The random-alloy phase of Mg₂Ge₀.₄₈₆Si₀.₅₁₄ (Fm-3m) was studied in HSE, where its computed Eg equals 0.53 eV.
The (001) surface of AgMg2AlTe4 (I-42m) (ending in half a plane of Mg over 2 Te) was studied in r2SCAN+rVV10, where its change in distance of the outermost Mg atoms from the slab midplane on relaxation equals -2.42 Å.
Within PBE0, La on Zr's site next to La on Zr's site in monoclinic ZrO2 (P21/c) (remark: the host may rearrange around La_Zr–La_Zr(+2); the host may rearrange around La_Zr(+1)) is found to have an Eb for (La_Zr-La_Zr)²⁺ formed from La_Zr⁺ + La_Zr⁺ (positive if bound) of 0.74 eV.
A (11-20)-oriented surface of trigonal SrPdTeO₆ (P312) (terminated by 2 O, with O beneath, from the bulk band edges) was studied in r²SCAN, where its EA equals 5.24 eV.
Within r²SCAN, a (01-12)-oriented surface of rhombohedral SrB₂S₄ (R-3) (S-terminated, with SrB beneath) is found to have a surface energy γ of 0.32 J m⁻².
Within r2SCAN+rVV10, cubic ordered ZnTe₀.₂₅Se₀.₇₅ (P-43m) is found to have a volume of 23.8 A^3/atom.
A germanium dopant on a phosphorus site in orthorhombic Sr₃P₄ (Fdd2) (site 16b at 0.08 0.5 1.0) was studied in r2SCAN+rVV10 with HSE06 band edges, where its (0/+) CTL above the VBM equals 0.33 eV, its (0/+) CTL below the CBM equals 1.16 eV, its (−/0) CTL above the VBM equals 0.79 eV and its (−/0) CTL below the CBM equals 0.71 eV.
Within r2SCAN with HSE06 band edges, a fluorine dopant on an oxygen site in double perovskite strontium zinc tungstate (P2₁/c) (site 4e at 0.31 0.24 0.03) (remark: further charges may be stable; The perfect crystal gains by a distortion that a defect or a carrier set off in another calculation, so it is probably unstable at 0 K, and these numbers are for the undistorted form) is found to have a (0/+) CTL above the VBM of 3.60 eV and a (0/+) CTL below the CBM of 0.98 eV.
The random-alloy phase of (V₀.₈₇₅Fe₀.₁₂₅)₂O₃ (C2/c) was studied in HSE, where its computed Eg equals 1.97 eV.
Within HSE, an aluminum interstitial in monoclinic strontium pentafluoroaluminate (P2₁/c) is found to have a (+/3+) CTL above the VBM of 6.61 eV and a (+/3+) CTL below the CBM of 3.21 eV.
A (001)-oriented surface of tetragonal Cu₂MgSnTe₄ (I-4) (terminated by half a plane of CuSn, with 2 Te beneath, from the bulk band edges) was studied in r2SCAN+rVV10, where its ionisation energy equals 5.09 eV.
Within r²SCAN, the (10-11) surface of Zr2InN (R-3m) (ending in half a plane of N over Zr) is found to have a change in distance of the outermost N atoms from the slab midplane on relaxation of -0.23 Å.